Simulation summary

H interstitial near the SiO2/GaN(1-100) interface, 5.3 Å into the GaN from interface 1, bonded to 1 N at charge +1, bonded to 3 Ga at charge -1
functional: DFT-HSE06
remark: one site in one model; a metastable level; this method missed its lab check; includes rebonding
trap energy E_T − E_v in GaN band-edge reference, vertical transition 0 → -1: 2.99 eV
relaxation energy after the vertical transition from charge 0 to -1: 1.07 eV
trap energy E_T − E_v in GaN band-edge reference, vertical transition -1 → 0: 1.06 eV
relaxation energy after the vertical transition from charge -1 to 0: 0.86 eV
offset ΔQ of the potential energy minima in the configuration coordinate diagram, 0/-1: 2.1 amu^½ Å